DFT results

At the transition-state theory on r2SCAN+rVV10 level, the etch step *WOCl + *Cl → WOCl2(g) (the W is an adatom, and takes Cl from the terrace) on W(110) with a terrace Cl coverage of 5.3 nm⁻² (1.13 nm² cell) (remark: not checked against measurements; the products lie above the transition state) shows a log10(k [s⁻¹]) of the activated step at 25 °C of -3.4, a log10(k [s⁻¹]) of the activated step at 250 °C of 3.8 and a log10(k [s⁻¹]) of the activated step at 600 °C of 7.5.
According to transition-state theory on HSE06-D3(BJ)//r2SCAN+rVV10, the reaction Si2H6(g) → SiH3* + SiH3* (dissociative adsorption; SiH3 goes to the As atom and SiH3 to the Si atom) at the two atoms of one dimer (bare Si and bare As) on otherwise H-saturated Si(001)(2×1) (2.36 nm² cell) (remark: r2SCAN+rVV10 missed its lab check on barriers) has a log10 of the rate coefficient in s⁻¹ for crossing the barrier out of the adsorbed state at 800 °C of 10.2 and a log10 of the rate coefficient in s⁻¹ for crossing the barrier out of the adsorbed state at 1000 °C of 10.6.
At the transition-state theory on RPBE//r2SCAN+rVV10 level, the etch step (*NH)(*O)2SiF + HF(g) + H2O(g) → (*NH)(*O)SiF2 + *OH + H2O(g) (HF breaking the Si-O back bond, with H2O as the proton's relay; NH in place of one of the site's O neighbours) on hydroxylated (101) face of α-cristobalite (SiO2) bearing 4.9 Q³ silanols per nm² (1.63 nm² cell) (remark: r2SCAN+rVV10 missed its lab check on barriers; the products lie above the transition state) shows a common logarithm of the rate coefficient in s⁻¹ for crossing the barrier from the adsorbed state at 25 °C of -13.5, a common logarithm of the rate coefficient in s⁻¹ for crossing the barrier from the adsorbed state at 250 °C of -2.8 and a common logarithm of the rate coefficient in s⁻¹ for crossing the barrier from the adsorbed state at 600 °C of 2.9.
According to transition-state theory on RPBE//r2SCAN+rVV10, the reaction N-H* + AlMe2(OiPr) → N-AlMe(OiPr)* + CH4 (first ligand exchange) on Si(100)-(2×1), with one NH2 and one H on each dimer, and every NH2 on the same side of the row (1.18 nm² cell) (remark: r2SCAN+rVV10 missed its lab check on barriers) has a common logarithm of the rate coefficient in s⁻¹ for reaction from the adsorbed state at T = 100 °C of 0.4, a common logarithm of the rate coefficient in s⁻¹ for reaction from the adsorbed state at T = 200 °C of 3.0, a common logarithm of the rate coefficient in s⁻¹ for reaction from the adsorbed state at T = 300 °C of 4.8 and a common logarithm of the rate coefficient in s⁻¹ for reaction from the adsorbed state at T = 400 °C of 6.0.
At the transition-state theory on r2SCAN+rVV10 level, the reaction CH2* → CH* + H* (decomposition of an adsorbed fragment; the group's H moves to a surface Si atom that is two bonds from its site) bridging the two atoms of one dimer (Si and Si) on otherwise clean 2×1 surface of fully strained Si0.5Ge0.5(001) on Si, in-plane strain −2.0% (2.36 nm² cell) (remark: this method missed its lab check on barriers; one random arrangement of the alloy) shows a common logarithm of the reaction rate constant over the barrier (s⁻¹) at T = 400 °C of -3.0, a common logarithm of the reaction rate constant over the barrier (s⁻¹) at T = 600 °C of 0.8, a common logarithm of the reaction rate constant over the barrier (s⁻¹) at T = 800 °C of 3.1 and a common logarithm of the reaction rate constant over the barrier (s⁻¹) at T = 1000 °C of 4.7.
At the transition-state theory on rev-vdW-DF2//r2SCAN+rVV10 level, the reaction N-H* + Ru(EtCp)(dmpd) → N-Ru(EtCp)* + Hdmpd (first ligand exchange; dmpd = 2,4-dimethylpentadienyl) on β-Si3N4(0001) surface with 6.0 NH2/nm² and 6.0 NH/nm² (1.50 nm² cell) (remark: r2SCAN+rVV10 missed its lab check on barriers; the products lie above the transition state) shows a log10 of the rate coefficient in s⁻¹ for crossing the barrier out of the adsorbed state at 100 °C of -10.0, a log10 of the rate coefficient in s⁻¹ for crossing the barrier out of the adsorbed state at 200 °C of -5.1, a log10 of the rate coefficient in s⁻¹ for crossing the barrier out of the adsorbed state at 300 °C of -2.0 and a log10 of the rate coefficient in s⁻¹ for crossing the barrier out of the adsorbed state at 400 °C of 0.2.
At the transition-state theory on RPBE//r2SCAN+rVV10 level, the etch step *RhF2 + *F → RhF3(g) (the Rh is an adatom, and takes F from the terrace) on Rh(111) with a terrace F coverage of 9.1 nm⁻² (0.99 nm² cell) (remark: not checked against measurements; a higher saddle may lie on the way; its electronic state is in doubt; r2SCAN+rVV10's magnetism here may be an artefact; the products lie above the transition state) shows a log10(k [s⁻¹]) of the activated step at 25 °C of 10.8, a log10(k [s⁻¹]) of the activated step at 250 °C of 11.5 and a log10(k [s⁻¹]) of the activated step at 600 °C of 11.8.
At the transition-state theory on ωB97M-V//r2SCAN+rVV10 level, the ligand transfer F* + AlCl(CH3)2 → CH3* + AlFCl(CH3), which hands CH3 to a top Hf atom (originally bonded to 5 F and 1 O) on amorphous HfO2 with 6.7 F per nm² (1.19 nm² cell) (remark: r2SCAN+rVV10 missed its lab check on barriers; one patch of a glass that a learned potential made; the barrier may be largely the molecule's release from another site; the products lie above the transition state; the surface is metastable, as it has a lower form) shows a log10 of the unimolecular rate constant in s⁻¹ at 150 °C, adsorbed state to transition state of 2.1, a log10 of the unimolecular rate constant in s⁻¹ at 250 °C, adsorbed state to transition state of 4.0 and a log10 of the unimolecular rate constant in s⁻¹ at 350 °C, adsorbed state to transition state of 5.3.
At the transition-state theory on HSE06-D3(BJ)//r2SCAN+rVV10 level, the reaction O-H* + SiHCl3 → O-SiHCl2* + HCl (first ligand exchange) on hydroxylated α-Al2O3(0001) with 15.3 bridging OH/nm² (1.37 nm² cell) (remark: r2SCAN+rVV10 missed its lab check on barriers) shows a log10 of the rate coefficient in s⁻¹ for crossing the barrier out of the adsorbed state at 300 °C of 7.6 and a log10 of the rate coefficient in s⁻¹ for crossing the barrier out of the adsorbed state at 400 °C of 8.2.
According to transition-state theory on HSE06-D3(BJ)//r2SCAN+rVV10 with a ωB97M-V cluster correction, the etch step (*Ge)(*GeH)2GeH + H2O(g) + H2O(g) → (*Ge)(*GeH)2Ge(OH) + H2(g) + H2O(g) (H2O replacing H, with a second H2O as the proton's relay) on H-terminated Ge(110) (one H per surface Ge atom) (1.36 nm² cell) (remark: r2SCAN+rVV10 missed its lab check on barriers) has a common logarithm of the rate coefficient in s⁻¹ for crossing the barrier from the adsorbed state at 25 °C of -21.8, a common logarithm of the rate coefficient in s⁻¹ for crossing the barrier from the adsorbed state at 250 °C of -8.4 and a common logarithm of the rate coefficient in s⁻¹ for crossing the barrier from the adsorbed state at 600 °C of -1.4.
According to transition-state theory on HSE06-D3(BJ)//r2SCAN+rVV10, the reaction O-H* + MoO2Cl2 → O-MoO2Cl* + HCl (first ligand exchange) on GaAs(110), outermost Ga atoms each bonded to one OH, outermost As atoms each bonded to one H (1.35 nm² cell) (remark: r2SCAN+rVV10 missed its lab check on barriers; the products lie above the transition state) has a log10 of the rate coefficient in s⁻¹ for crossing the barrier out of the adsorbed state at 100 °C of 5.6, a log10 of the rate coefficient in s⁻¹ for crossing the barrier out of the adsorbed state at 200 °C of 7.1, a log10 of the rate coefficient in s⁻¹ for crossing the barrier out of the adsorbed state at 300 °C of 8.2 and a log10 of the rate coefficient in s⁻¹ for crossing the barrier out of the adsorbed state at 400 °C of 8.9.
According to transition-state theory on RPBE//r2SCAN+rVV10, the etch step *MoO + *O → MoO2(g) (the Mo is an adatom, and takes O from the terrace) on Mo(110) with 8.0 O per nm² on its terrace (1.12 nm² cell) (remark: not checked against measurements; the products lie above the transition state) has a log10 of the rate constant of crossing the barrier in s⁻¹ from the start of the path, 25 °C of 4.3, a log10 of the rate constant of crossing the barrier in s⁻¹ from the start of the path, 250 °C of 8.2 and a log10 of the rate constant of crossing the barrier in s⁻¹ from the start of the path, 600 °C of 10.3.
According to transition-state theory on HSE06-D3(BJ)//r2SCAN+rVV10, the reaction SiH2* → SiH* + H* (decomposition of an adsorbed fragment; the group's H moves to a surface Si atom that is bonded to its site) bridging neighbouring atoms of two dimers in one row (Si and Si) on otherwise clean Si(001)-2×1, with one P atom just under the site (2.36 nm² cell) (remark: r2SCAN+rVV10 missed its lab check on barriers) has a common logarithm of the reaction rate constant over the barrier (s⁻¹) at T = 400 °C of 5.9, a common logarithm of the reaction rate constant over the barrier (s⁻¹) at T = 600 °C of 7.5, a common logarithm of the reaction rate constant over the barrier (s⁻¹) at T = 800 °C of 8.6 and a common logarithm of the reaction rate constant over the barrier (s⁻¹) at T = 1000 °C of 9.3.
At the transition-state theory on HSE06-D3(BJ)//r2SCAN+rVV10 level, the reaction H* + H* → H2(g) (recombinative desorption) at two neighbouring top atoms (Ga-H and Ga-H) on H-covered GaN(0001), strained by −1.5% in its plane (H on three top atoms in four, 1.02 nm² cell) (remark: r2SCAN+rVV10 missed its lab check on barriers) shows a common logarithm of the reaction rate constant over the barrier (s⁻¹) at T = 700 °C of 0.4, a common logarithm of the reaction rate constant over the barrier (s⁻¹) at T = 900 °C of 2.9 and a common logarithm of the reaction rate constant over the barrier (s⁻¹) at T = 1100 °C of 4.6.
According to transition-state theory on rev-vdW-DF2//r2SCAN+rVV10, the reaction Ta(NMe2)5 → Ta(NMe2)4* + NMe2* (dissociative adsorption) on clean ruthenium (0001) surface (1.01 nm² cell) (remark: r2SCAN+rVV10 missed its lab check on barriers; crowded by its periodic images) has a log10 of the rate coefficient in s⁻¹ for crossing the barrier out of the adsorbed state at 100 °C of 8.1, a log10 of the rate coefficient in s⁻¹ for crossing the barrier out of the adsorbed state at 200 °C of 9.2, a log10 of the rate coefficient in s⁻¹ for crossing the barrier out of the adsorbed state at 300 °C of 9.9 and a log10 of the rate coefficient in s⁻¹ for crossing the barrier out of the adsorbed state at 400 °C of 10.4.
At the transition-state theory on rev-vdW-DF2//r2SCAN+rVV10 level, the etch step *AlH + *H → AlH2(g) (the Al is an adatom, and takes H from the terrace) on Al(111) with 3.6 H per nm² on its terrace (1.10 nm² cell) (remark: not checked against measurements; the products lie above the transition state) shows a log10 of the rate constant of crossing the barrier in s⁻¹ from the start of the path, 25 °C of 11.7.